compound, system, method, remark, NQCC C_Q for ¹⁷O [MHz]
amorphous Ga-Zn-O with Ga:Zn = 5:1, "O atom (bonded to 2 Ga and 1 Zn; 3.42 Å from the defect) at an O vacancy (charge 0; the missing O was bonded to 2 Ga and 1 Zn; nearest metals Ga at 1.3 Å, Zn at 1.8 Å, Ga at 2.4 Å, Ga at 2.9 Å and Zn at 3.5 Å)", HSE06 on r2SCAN geometries, such values missed their lab check; a learned potential made the glass, 5.58
amorphous Ga-Zn-O with Ga:Zn = 1:2, "O atom (bonded to 1 Ga and 3 Zn; 2.88 Å from the defect) at interstitial H (charge -1; as H on metal; nearest metals Zn at 1.6 Å, Zn at 1.7 Å, Ga at 2.5 Å, Zn at 2.9 Å and Zn at 2.9 Å)", LAK on r2SCAN geometries, such values missed their lab check; a learned potential made the glass; usually not the lowest form at this charge; includes a lasting rearrangement of the glass, -2.64